Relaxed structures from a DFT study of interstitial Zn near the interface of amorphous Al2O3 on amorphous InGa3Zn2O8

They can include metastable forms and reference structures, such as a clean host or a free molecule. Learned potentials proposed many of the starting structures, and made any amorphous part.

A periodic cell (Al104Ga60In20O316Zn41, charge +2), relaxed in HSE06:
541
Lattice="11 11 0 -11 11 0 0 0 25.3497" pbc="T T T"
Ga -2.687 3.935 0.149
O -3.193 9.362 0.232
Ga -2.616 14.922 0.182
O 0.34 20.93 0.211
O 0.223 9.915 0.291
In 2.532 3.874 0.358
O 7.903 8.857 0.434
In 2.496 14.899 0.433
Zn -3.674 11.256 0.627
O -5.446 7.204 0.674
Zn -7.37 11.704 0.668
Zn 3.553 11.69 0.672
Ga -1.329 20.16 0.786
O 3.704 5.479 1.037
O 6.106 6.987 0.997
Ga 3.177 7.264 1.027
Ga -1.481 9.094 0.96
Ga -5.455 16.109 0.99
Ga 5.511 16.262 0.966
O -1.999 16.534 1.013
Ga 3.466 18.346 0.98
Zn 8.004 12.04 1.081
O -2.125 5.383 1.229
In -0.129 6.163 1.246
O 1.378 7.712 1.21
O -5.263 14.135 1.197
O 5.779 14.252 1.196
O 3.655 16.473 1.155
In 0.029 17.205 1.221
O 1.544 18.75 1.176
O -2.034 2.772 1.528
Zn -2.932 18.086 1.593
O 0.341 0.984 1.728
Zn -0.032 2.868 1.674
O 3.242 10.101 1.722
O -7.694 10.155 1.746
O -8.059 13.32 1.669
O 2.973 13.307 1.691
O -2.168 14.056 1.745
O 0.264 12.007 1.759
Zn -0.228 13.89 1.754
Zn -9.534 9.72 1.855
Zn 1.382 9.783 1.891
O 9.019 10.612 2.034
O 6.404 11.504 2.109
O -2.054 10.497 2.189
O -4.751 11.355 2.24
O -1.086 18.879 2.22
O -1.192 7.763 2.34
O 0.71 15.483 2.342
O 0.63 4.493 2.4
Ga 5.952 13.177 2.637
O 3.952 7.735 2.663
Ga -4.942 13.103 2.656
O -5.052 5.557 2.812
Zn -2.777 6.417 2.81
O -7.1 7.838 2.779
O -5.024 16.312 2.862
Ga 5.639 7.148 3.147
O -3.806 8.005 3.125
Zn -2.294 3.714 3.206
Ga -0.747 11.339 3.174
Ga 10.3 11.387 3.168
Zn -2.747 15.103 3.246
O 7.323 7.956 3.283
In 7.274 10.064 3.323
Ga -5.437 7.321 3.405
Ga 3.833 9.901 3.421
Ga -7.171 9.871 3.47
In -3.744 10.004 3.506
Ga -8.188 13.015 3.452
Ga 2.777 13.025 3.467
O 0.363 9.804 3.605
O 0.381 20.855 3.58
O 0.939 6.729 3.906
O -6.371 13.492 3.881
O 7.281 13.53 3.879
O 4.604 13.569 3.886
Zn 4.732 15.621 3.936
O 0.892 17.743 3.908
Ga -0.284 19.117 3.867
Ga -0.328 8.056 3.963
O -3.736 13.519 3.976
Zn -6.257 15.517 4.047
Ga 1.227 4.826 4.119
O -8.169 11.352 4.138
O 2.835 11.353 4.116
Ga 1.217 15.813 4.076
O -0.997 1.89 4.249
O -2.304 5.238 4.307
Zn 2.792 7.139 4.253
O 5.442 9.798 4.263
Zn 2.758 18.136 4.315
O -5.62 9.699 4.419
O -0.979 12.731 4.356
O 1.777 2.982 4.573
O 1.716 13.95 4.588
O 3.035 16.213 4.65
O 3.086 5.252 4.714
O -2.556 16.255 4.71
O 8.643 10.727 4.822
Zn -2.845 18.079 4.779
O 3.025 8.903 4.94
O -8.099 8.914 5.045
O -2.434 10.645 4.995
O 5.304 7.215 5.061
Zn 1.613 10.292 5.119
Zn -9.416 10.356 5.146
Ga 8.265 12.568 5.142
O -5.934 7.183 5.214
Ga -2.714 12.518 5.19
O -1.287 19.026 5.424
O -0.994 7.999 5.642
Ga -5.619 13.37 5.615
Ga 5.434 13.466 5.588
O 5.88 15.265 5.636
O -5.228 15.168 5.769
O 0.442 15.665 5.797
Zn -0.33 2.902 5.901
O 0.512 4.677 5.867
Ga 4.71 8.846 5.865
Zn -0.318 13.842 5.855
Ga -6.463 8.816 6.016
O 6.619 12.151 6.037
O -4.401 12.106 6.089
In -3.204 4.966 6.193
Zn 4.739 5.951 6.389
O -2.28 2.841 6.495
In 2.377 14.861 6.519
Zn 4.77 16.82 6.499
In 2.419 3.831 6.556
Zn -0.267 6.332 6.621
O -2.245 13.742 6.575
In -3.341 15.694 6.612
In -1.917 9.532 6.732
In 9.145 9.71 6.675
O 0.618 10.266 6.708
O 4.001 13.454 6.738
Zn -0.293 17.203 6.713
O 0.447 21.25 6.651
O -7.05 13.349 6.786
O 4.542 10.437 6.881
O -6.506 10.405 7.022
O 7.108 9.206 7.113
O -3.94 9.138 7.263
Ga 6.288 10.833 7.346
Ga -4.73 10.779 7.359
O 1.283 18.061 7.39
O 0.942 2.41 7.456
O -1.839 5.696 7.471
O 1.34 7.048 7.472
O 0.925 13.48 7.477
O -1.872 16.755 7.579
O -4.763 17.061 7.646
O 3.619 5.087 7.74
O -4.721 5.961 7.719
O 4.248 8.037 7.674
O 3.499 16.094 7.729
O -6.838 8.027 7.846
Ga 0.865 8.735 7.802
Zn -9.55 11.519 7.833
Zn 1.463 11.614 7.764
Ga 0.804 19.725 7.776
O -2.113 11.182 8.143
O 8.874 11.272 8.13
Ga 4.414 12.94 8.442
O -0.951 19.74 8.375
O -0.876 8.789 8.473
Ga 3.859 9.775 8.546
Ga -6.561 12.891 8.494
In 8.056 13.233 8.506
O 6.119 12.209 8.64
In -2.953 13.101 8.55
Zn 2.858 6.705 8.729
Ga -7.167 9.776 8.725
O -4.885 12.108 8.706
Zn 2.817 17.67 8.705
In -4.85 7.805 8.823
In 6.171 7.846 8.754
O -9.038 9.61 8.823
O 3.151 11.706 8.828
O -3.907 14.966 8.76
O 2.078 9.462 8.928
Ga -5.65 15.845 8.881
O -7.84 11.712 8.957
Ga 5.523 15.817 9.067
Ga 0.389 2.736 9.23
O -3.834 3.979 9.191
Zn -2.196 5.136 9.265
Ga 0.359 13.728 9.258
Zn -2.178 16.07 9.341
O -1.325 3.217 9.543
O 5.496 9.754 9.499
O -1.376 14.196 9.576
O 4.472 14.31 9.649
O 0.252 0.876 9.729
O -5.548 9.659 9.678
O 0.275 11.859 9.718
O -6.489 14.294 9.671
Ga -1.383 10.919 9.847
O 1.623 3.947 9.852
O 4.824 6.309 9.948
Ga -1.495 7.898 9.943
Ga 9.574 10.992 9.861
O 1.578 14.962 9.872
Ga -1.548 18.904 9.883
O -6.129 6.277 10.02
O -3.215 7.301 9.986
O -3.267 18.341 9.983
Zn 1.982 11.026 10.348
O -0.921 6.228 10.384
Zn -9.082 11.086 10.42
O -0.985 17.253 10.441
Zn 6.27 11.279 10.528
Zn -4.716 11.192 10.595
O -2.783 11.999 10.587
O 8.194 12.054 10.583
O 2.031 17.929 10.587
O 2.102 6.91 10.653
Ga 3.092 3.343 10.849
Ga 3.067 14.364 10.843
O -1.212 20.471 10.948
O -1.187 9.456 11.012
In 0.742 5.397 11.224
In 0.702 16.401 11.223
O -8.031 9.776 11.298
O 3.019 9.787 11.352
O 2.448 12.745 11.489
O -8.547 12.754 11.545
In -1.834 2.638 11.697
In -1.834 13.57 11.735
Zn -3.141 6.327 11.775
Ga 4.434 6.362 11.761
Zn -3.158 17.325 11.758
Ga 4.474 17.356 11.821
Ga 2.208 8.283 11.915
Ga 2.188 19.26 11.884
O -0.006 3.568 12.081
O 3.574 4.661 12.051
O -5.678 11.993 12.086
O 5.334 12.026 12.058
O -0.025 14.544 12.084
O -2.836 15.436 12.111
O 3.57 15.665 12.058
O -2.8 4.469 12.167
O -4.901 6.922 12.45
O 6.071 6.913 12.408
Zn -7.313 11.103 12.546
Zn 3.709 11.135 12.546
O -0.695 1.079 12.805
Ga 1.086 1.535 12.827
O -0.686 12.038 12.822
Ga 1.092 12.523 12.789
Ga -1.143 20.094 12.815
Ga -1.119 9.101 12.879
O 3.503 7.458 12.986
O -2.481 7.852 12.989
O 0.649 8.333 13.018
O 3.487 18.466 12.978
O -2.508 18.856 12.953
O 0.624 19.314 12.975
O 0.679 5.658 13.324
O 0.683 16.637 13.307
Ga -4.803 12.839 13.428
Ga 6.209 12.858 13.409
Ga 6.736 8.249 13.537
O -9.02 11.038 13.519
O 1.999 11.054 13.508
Ga -4.232 8.251 13.581
O -2.956 13.09 13.62
O 8.049 13.109 13.624
O -4.993 14.65 13.69
O 6.007 14.664 13.692
Zn 4.136 4.135 13.787
O -4.418 10.043 13.811
O 6.566 10.041 13.784
Al -3.171 15.09 13.822
Zn 4.131 15.124 13.789
Al -3.164 4.097 13.853
Al 0.156 4.075 13.853
Al 0.167 15.054 13.86
O 1.394 13.782 14.032
O 1.37 2.802 14.06
Al 0.735 7.073 14.307
Al 0.726 18.063 14.273
O 9.717 10.033 14.392
O -1.262 10.021 14.465
O -1.454 4.033 14.609
Ga -1.535 11.93 14.594
Ga 9.457 11.957 14.571
O -1.462 15.021 14.586
O -3.487 5.61 14.816
Al -7.242 7.511 14.841
Al 3.77 7.499 14.816
O -3.485 16.608 14.791
O 4.23 5.71 15.025
O 4.222 16.713 15.019
O -5.208 7.622 15.115
O 5.796 7.618 15.097
O -7.6 9.311 15.103
O 3.418 9.301 15.088
Al 2.052 10.471 15.139
O -5.464 12.36 15.138
O 5.545 12.365 15.12
Al -8.966 10.478 15.17
O 2.129 6.823 15.296
Al -4.503 10.846 15.348
Al 6.506 10.848 15.319
O 2.109 17.818 15.278
O -0.657 18.289 15.303
O -0.638 7.288 15.354
O 3.33 3.442 15.525
O 3.331 14.434 15.52
Al -5.107 5.804 15.643
Al -5.098 16.795 15.632
Al -2.203 6.502 15.744
Al -2.209 17.497 15.733
Al 1.511 2.529 15.834
Al 1.526 13.509 15.811
O 0.854 15.293 15.85
O -0.435 1.915 15.883
O 0.862 4.308 15.902
Al 2.568 5.143 15.874
O -2.907 11.38 15.924
O 8.1 11.376 15.914
O -0.418 12.911 15.866
Al 2.557 16.137 15.854
Al -1.029 20.006 15.877
Al -1.003 8.998 15.974
O 0.74 9.648 16.035
O 2.344 11.948 16.048
O 0.679 20.673 16.047
O -2.695 8.224 16.102
O -8.677 11.968 16.053
O -2.692 19.228 16.09
Al -6.168 13.705 16.18
Al 4.842 13.708 16.169
Al -1.132 3.577 16.39
Al -1.129 14.566 16.372
O -5.229 9.806 16.545
O 5.79 9.813 16.524
O -5.13 15.133 16.49
O 5.864 15.14 16.495
Al 6.634 8.223 16.735
Al 4.126 9.358 16.722
Al -4.363 8.224 16.756
Al -6.896 9.361 16.755
O -1.941 5.196 16.946
O -1.94 16.188 16.932
O -2.835 2.885 16.965
O -6.907 7.644 17
O 4.139 7.654 17.033
O -2.819 13.88 16.963
O -4.249 6.386 17.19
O -4.236 17.384 17.174
Al -3.611 4.439 17.368
Al -3.607 15.424 17.358
Al -2.934 12.22 17.484
Al 8.065 12.222 17.475
O 2.678 5.316 17.619
O -8.072 10.203 17.634
O 2.646 16.303 17.599
O 2.994 10.198 17.654
O 4.41 12.948 17.659
O -6.607 12.95 17.67
O 1.638 2.586 17.781
Al 1.24 9.626 17.759
O 1.649 13.573 17.759
Al 1.173 20.637 17.788
Al -8.237 12.034 17.918
Al 2.788 12.028 17.906
O -0.706 9.128 18.084
Al 2.925 17.978 18.131
O -0.585 3.488 18.202
Al 2.969 6.985 18.163
O 1.508 7.968 18.246
O -0.56 14.484 18.183
O 1.478 18.968 18.228
O -0.712 20.136 18.178
Al 1.305 4.351 18.346
O -4.362 11.641 18.34
O 6.639 11.629 18.344
Al 1.277 15.341 18.34
Al 0.013 1.824 18.54
O -4.055 8.549 18.482
O 6.938 8.553 18.462
O -1.513 11.832 18.465
O 9.445 11.829 18.508
Al 0.045 12.812 18.523
O 0.236 5.74 18.621
O -10.018 11.242 18.59
O 1.02 11.211 18.578
O 0.221 16.747 18.597
Al -3.64 6.849 18.937
Al -1.431 16.072 18.937
Al -3.654 17.852 18.923
Al -1.43 5.075 18.951
Al -0.138 7.452 18.954
Al -0.162 18.456 18.958
O -3.39 4.806 19.089
O -1.893 6.882 19.084
O -3.404 15.782 19.082
O -1.914 17.867 19.078
Al -5.776 12.557 19.214
Al 5.235 12.577 19.207
Al -1.414 10.269 19.327
Al -4.519 10.075 19.404
Al 6.484 10.085 19.367
Al 9.531 10.262 19.377
O -6.198 9.384 19.606
O 4.866 9.367 19.733
O -7.507 11.938 19.669
O 3.507 11.95 19.669
O 3.576 6.812 19.795
O 3.563 17.809 19.75
O 2.025 4.26 20.076
O -4.935 6.468 20.095
O 6.081 6.467 20.114
O 6.054 13.946 20.107
O 1.972 15.257 20.068
O -2.909 10.122 20.205
O 0.598 12.896 20.233
O -4.996 13.941 20.153
O 0.566 1.93 20.255
O 8.031 10.048 20.264
Al 1.125 11.15 20.468
Al -9.943 11.183 20.482
Al -4.733 15.718 20.506
Al 6.236 15.729 20.509
Al -5.998 7.862 20.594
O 2.258 9.749 20.637
O -8.841 9.767 20.577
O -5.171 11.48 20.623
O 5.811 11.507 20.646
O -1.118 4.711 20.682
O 0.288 7.531 20.674
Al 5.017 7.841 20.688
Al -7.158 10.458 20.656
Al 3.925 10.525 20.708
O -1.11 15.691 20.655
O 0.272 18.5 20.678
O -0.426 10.326 20.754
Al 3.044 16.509 20.794
O -0.492 21.371 20.801
Al 3.039 5.527 20.851
Al 1.405 3.064 21.24
Al 1.419 14.023 21.238
O 4.459 15.61 21.369
O 4.487 4.708 21.519
Al 0.123 5.863 21.52
Al 1.822 8.158 21.548
O -4.657 8.669 21.538
Al -4.325 12.831 21.467
Al 6.636 12.889 21.469
Al 0.173 16.806 21.496
Al 1.811 19.164 21.503
O -7.32 8.255 21.835
O 6.317 8.548 21.766
O 1.87 6.264 21.933
Al -3.281 9.616 21.861
Al 7.682 9.554 21.936
O 1.913 17.267 21.903
O -3.727 4.889 22.018
O 3.689 8.105 21.95
O 8.322 13.345 21.983
O -2.656 13.361 21.955
O -3.726 15.867 22.022
Al -2.047 4.228 22.135
Al -2.017 15.22 22.124
O 2.794 13.435 22.246
O -8.216 13.457 22.229
O -9.918 11.429 22.291
O 1.121 11.411 22.264
O 0.525 4.008 22.401
O 0.53 14.964 22.392
O 4.027 10.905 22.537
O -6.999 10.95 22.462
Al -0.272 10.207 22.574
Al -6.767 14.365 22.644
Al -0.282 21.187 22.596
O -1.811 9.092 22.705
Al 4.201 14.423 22.655
O -1.801 20.06 22.742
O -1.126 6.083 22.753
O -3.784 11.124 22.841
O -5.285 13.426 22.844
O 5.696 13.502 22.84
O -1.066 16.988 22.751
O 7.193 11.064 22.93
Al -8.427 11.838 23.019
O 0.93 19.852 23.006
O 0.889 8.842 23.05
Al 2.582 11.822 23.059
O -5.918 6.44 23.348
Al -4.363 5.793 23.408
Al -6.717 7.946 23.433
Al -4.326 16.723 23.442
Al -1.692 7.51 23.524
Al -5.521 10.824 23.464
Al 8.48 12.33 23.451
Al -2.454 12.392 23.455
Al -1.596 18.445 23.503
Al 4.26 8.025 23.569
Al 5.48 10.835 23.621
O -1.666 3.854 23.928
O 5.277 6.65 23.86
O -0.957 11.505 23.851
O 10.002 11.494 23.907
O -1.673 14.748 23.912
O -3.242 18.01 23.939
O -3.358 7.131 24.014
Al 0.091 4.014 24.061
O -5.544 9.167 24.093
Al 0.091 14.992 24.061
O 5.431 9.198 24.31
O -6.878 14.469 24.403
O 4.075 14.548 24.411
O -8.02 8.028 24.614
O 2.897 8.04 24.694
O -8.807 11.625 24.688
O 2.102 11.594 24.706
Al -5.197 13.591 24.75
Al 1.179 19.385 24.735
O -4.348 4.639 24.809
Al 1.04 8.419 24.794
O 7.568 13.046 24.811
Al 5.712 13.655 24.755
O -4.318 15.504 24.799
Al 6.598 7.986 24.916
O -5.749 11.832 24.912
O 5.094 11.963 24.898
O -3.381 12.918 24.884
O -0.559 18.703 24.922
O -0.724 7.715 25.003
Al -4.386 8.196 25.024
O 0.995 16.17 24.993
O 0.56 2.63 25.068
O 0.965 5.173 25.051
O 0.484 13.638 25.138
Al 0.474 0.789 25.195
Al 0.392 11.796 25.23
